formula & method & remark & single-path hopping rate in the most favourable direction at 25 °C [s⁻¹] & single-path hopping rate in the most favourable direction at 100 °C [s⁻¹] & single-path hopping rate in the most favourable direction at 250 °C [s⁻¹] & single-path hopping rate in the most favourable direction at 400 °C [s⁻¹] \\
\hline
a single Mo adatom on Cu(111) under 3% of biaxial compression & transition-state theory on RPBE with r2SCAN+rVV10's prefactor & not checked against measurements; only a scale, as the barrier is under 3 kT & 6.7e+11 & 7.2e+11 & 7.9e+11 & 8.3e+11 \\
single Ru adatom on Ru(0001) with 25% of the surface-layer atoms replaced by Mg & transition-state theory on PBEsol & not checked against measurements; the added element's arrangement is assumed & 1.3e-20 & 4.3e-14 & 1.2e-06 & 0.017 \\
isolated Cu adatom on 2 ML of pseudomorphic Ag on Mo(110) & transition-state theory on r2SCAN+rVV10 & not checked against measurements; probably depends on the cell's size; the added element's arrangement is assumed & 1.8e+07 & 2e+08 & 3.2e+09 & 1.5e+10 \\
lone Ru adatom on the Sn-alloyed Ta(110) surface, with Sn in 25% of top-layer sites & transition-state theory on RPBE with r2SCAN+rVV10's prefactor & not checked against measurements; probably depends on the cell's size; the added element's arrangement is assumed & 8.1e-12 & 4.2e-07 & 0.10 & 96 \\